[r²SCAN] Al3AgLa4 in No. 123: G = 21.1 GPa, E-modulus = 55.7 GPa, lateral contraction ratio ν = 0.32, mass density = 5.59 g/cm^3, bulk modulus −V(∂P/∂V) = 50.2 GPa, universal anisotropic index = 5.7
[r²SCAN] GaZn4Au3Y2 in No. 115: G = 19.9 GPa, E-modulus = 56.1 GPa, lateral contraction ratio ν = 0.41, mass density = 9.65 g/cm^3, bulk modulus −V(∂P/∂V) = 99.0 GPa, universal anisotropic index = 3.1
[r²SCAN] AgHfB in No. 63: G = 108 GPa, E-modulus = 267 GPa, lateral contraction ratio ν = 0.24, mass density = 11.7 g/cm^3, bulk modulus −V(∂P/∂V) = 167 GPa, universal anisotropic index = 0.59
[r²SCAN] PtCo2Sc6 in No. 71: G = 34.1 GPa, E-modulus = 90.5 GPa, lateral contraction ratio ν = 0.33, mass density = 5.69 g/cm^3, bulk modulus −V(∂P/∂V) = 88.0 GPa, universal anisotropic index = 0.36
[r²SCAN] Sc3CuZn2 in P4/mmm: G = 47.7 GPa, E-modulus = 121 GPa, lateral contraction ratio ν = 0.27, mass density = 5.07 g/cm^3, bulk modulus −V(∂P/∂V) = 86.7 GPa, universal anisotropic index = 0.94
[r²SCAN] La2RhZn16 in R3m: G = 45.0 GPa, E-modulus = 116 GPa, lateral contraction ratio ν = 0.29, mass density = 7.69 g/cm^3, bulk modulus −V(∂P/∂V) = 90.0 GPa, universal anisotropic index = 0.03
[r²SCAN] Ba2CaB2O6 in No. 12: G = 37.9 GPa, E-modulus = 99.2 GPa, lateral contraction ratio ν = 0.31, mass density = 4.72 g/cm^3, bulk modulus −V(∂P/∂V) = 79.2 GPa, universal anisotropic index = 1.9
[r²SCAN] OsYbB2 in No. 62: G = 140 GPa, E-modulus = 345 GPa, lateral contraction ratio ν = 0.23, mass density = 13.3 g/cm^3, bulk modulus −V(∂P/∂V) = 212 GPa, universal anisotropic index = 0.14
[r²SCAN] PdSmP in No. 194: G = 51.9 GPa, E-modulus = 136 GPa, lateral contraction ratio ν = 0.31, mass density = 8.14 g/cm^3, bulk modulus −V(∂P/∂V) = 117 GPa, universal anisotropic index = 0.16
[r²SCAN] Rh4ZnAl3 in Pmmm: G = 114 GPa, E-modulus = 290 GPa, lateral contraction ratio ν = 0.27, mass density = 8.78 g/cm^3, bulk modulus −V(∂P/∂V) = 211 GPa, universal anisotropic index = 0.03
[r2SCAN+U] NiGeF6 in No. 163: G = 44.4 GPa, E-modulus = 107 GPa, lateral contraction ratio ν = 0.21, mass density = 4.59 g/cm^3, bulk modulus −V(∂P/∂V) = 59.1 GPa, universal anisotropic index = 0.61
[r2SCAN+U] Pt2NiO6 in No. 162: G = 72.4 GPa, E-modulus = 190 GPa, lateral contraction ratio ν = 0.31, mass density = 9.40 g/cm^3, bulk modulus −V(∂P/∂V) = 157 GPa, universal anisotropic index = 0.81
[r²SCAN] CuNbSi in No. 129: G = 108 GPa, E-modulus = 275 GPa, lateral contraction ratio ν = 0.27, mass density = 7.33 g/cm^3, bulk modulus −V(∂P/∂V) = 195 GPa, universal anisotropic index = 0.38
[r²SCAN] ZnSn4 in I4/mmm: G = 9.6 GPa, E-modulus = 27.0 GPa, lateral contraction ratio ν = 0.41, mass density = 6.76 g/cm^3, bulk modulus −V(∂P/∂V) = 52.5 GPa, universal anisotropic index = 5.4
[r²SCAN] In3AuIr2Y3 in No. 189: G = 32.1 GPa, E-modulus = 87.6 GPa, lateral contraction ratio ν = 0.37, mass density = 10.1 g/cm^3, bulk modulus −V(∂P/∂V) = 109 GPa, universal anisotropic index = 1.3
[r²SCAN] Cu2BaSi3 in No. 63: G = 49.0 GPa, E-modulus = 122 GPa, lateral contraction ratio ν = 0.25, mass density = 5.08 g/cm^3, bulk modulus −V(∂P/∂V) = 79.7 GPa, universal anisotropic index = 0.13
[r²SCAN] InPt4Mg3 in No. 139: G = 70.8 GPa, E-modulus = 183 GPa, lateral contraction ratio ν = 0.29, mass density = 12.6 g/cm^3, bulk modulus −V(∂P/∂V) = 146 GPa, universal anisotropic index = 0.38
[r²SCAN] AlLaBaO4 in No. 19: G = 55.7 GPa, E-modulus = 143 GPa, lateral contraction ratio ν = 0.29, mass density = 5.83 g/cm^3, bulk modulus −V(∂P/∂V) = 113 GPa, universal anisotropic index = 0.18
[r²SCAN] Sn3Pd4Ge in No. 6: G = 39.5 GPa, E-modulus = 106 GPa, lateral contraction ratio ν = 0.35, mass density = 9.50 g/cm^3, bulk modulus −V(∂P/∂V) = 114 GPa, universal anisotropic index = 2.5
[r²SCAN] β-barium tetraborate: G = 127 GPa, E-modulus = 307 GPa, lateral contraction ratio ν = 0.21, mass density = 4.55 g/cm^3, bulk modulus −V(∂P/∂V) = 174 GPa, universal anisotropic index = 0.07; vs observed: BaB4O7 (monoclinic, P21/c): density 3.57 g/cm³ (single crystal)
[r2SCAN+rVV10] C12H22Br2MgN10O6 in No. 2: G = 5.7 GPa, E-modulus = 15.4 GPa, lateral contraction ratio ν = 0.35, mass density = 1.81 g/cm^3, bulk modulus −V(∂P/∂V) = 14.5 GPa, universal anisotropic index = 13
[r²SCAN] VNa3OS3 in No. 36: G = 14.2 GPa, E-modulus = 36.7 GPa, lateral contraction ratio ν = 0.30, mass density = 2.29 g/cm^3, bulk modulus −V(∂P/∂V) = 30.1 GPa, universal anisotropic index = 0.40
[r²SCAN] MgYCa2Se4 in No. 10: G = 38.6 GPa, E-modulus = 95.9 GPa, lateral contraction ratio ν = 0.24, mass density = 4.39 g/cm^3, bulk modulus −V(∂P/∂V) = 61.9 GPa, universal anisotropic index = 0.48
[r2SCAN+U] quadruple perovskite Fe4Cu3PrO12: G = 104 GPa, E-modulus = 268 GPa, lateral contraction ratio ν = 0.29, mass density = 6.09 g/cm^3, bulk modulus −V(∂P/∂V) = 208 GPa, universal anisotropic index = 0.00